Compound; Space group; Case; Method; Result; experiment
MgAl2SiO6; P-3m1; -; PBE+D3(BJ); "length of lattice vector a 2.902 Å; cell parameter along the c axis 13.93 Å; D_calc 3.308 g/cm^3; average nearest-neighbor distance ⟨d_NN⟩ 1.803 Å; minimum distance from Al to its nearest neighbors 1.694 Å; distance from Al to its farthest first-shell neighbor 1.791 Å"; -
Ni; Fm-3m; -; PBE; "electronic density of states at the Fermi level N(E_F) 1.663 states/eV per atom; average electron speed at the Fermi level 2.965 10⁵ m/s; spin polarisation near the Fermi level -79.05 %; polycrystalline shear modulus in the Voigt-Reuss-Hill approximation 97.98 GPa; VRH Young's modulus 252.9 GPa; second-order elastic constant C11 284.1 GPa"; shear modulus 77 GPa (annealed), Young's modulus 215 GPa (fcc), C11 247 GPa (cubic, single crystal, 298 K)
Ba3SrMo4O16; P1; -; r2SCAN; hole effective mass (harmonic mean over directions) 3.323 m0; -
ordered YSc0.5In0.25Ga0.25N2; Cm; -1.2% biaxial strain parallel to (001); PBEsol; "length of lattice vector a 21.51 Å; lattice constant b 3.264 Å; cell parameter along the c axis 5.784 Å; D_calc 6.109 g/cm^3; average nearest-neighbor distance ⟨d_NN⟩ 2.258 Å; minimum distance from Ga to its nearest neighbors 2.174 Å"; -